formula	symmetry	case	method	static frequency of the softest supercell mode at 600 K from SCPH with an MLIP [cm-1]	static frequency of the softest cell-doubling mode at 600 K (SCPH, machine-learned potential) [cm-1]	static ω(Γ) of the lowest optical branch at T = 600 K (SCPH, MLIP) [cm-1]	anharmonicity measure σ including zero-point motion at 600 K from SCPH with a machine-learned potential	volume at 600 K from SCPH with a machine-learned potential [Å³ per atom]	SCPH stabilisation temperature with a machine-learned force field [K]
orthorhombic Tc$_{4}$FeAl$_{5}$	Pmmm, No. 47	temperature: 600	PET-OMat, anharmonic (SCPH), on a structure that the potential relaxed and DFT didn't	-36	-36	77	0.62	14.18	2440